Computed values

- Ir5Pt [Cmmm], (010) face, 11.6-Å-thick slab: DFT (r2SCAN) nearest-neighbor distance averaged over all atoms 2.674 Å, film thickness t from the outermost nuclear positions 9.524 Å, shortest nearest-neighbor distance 2.665 Å
- Sc5FeZn4 [P4/mmm], (110) face, 9.1-Å-thick slab: DFT-PBEsol nearest-neighbor distance averaged over all atoms 2.715 Å, film thickness t from the outermost nuclear positions 7.092 Å, shortest nearest-neighbor distance 2.494 Å
- ordered Sn0.375Ge0.25Si0.375 [P3m1], neutral missing germanium atom (V_Ge) (next to 4 Si), 32 atoms per supercell: DFT-PBEsol D(E) averaged from about 0.4 eV below to about 0.4 eV above E_F 0.253 states/eV per atom
- Zr5Zn2Sn [Fmmm], neutral Zr vacancy (11-fold site), 32-atom cell: HSEsol D(E) averaged from about 0.4 eV below to about 0.4 eV above E_F 0.943 states/eV per atom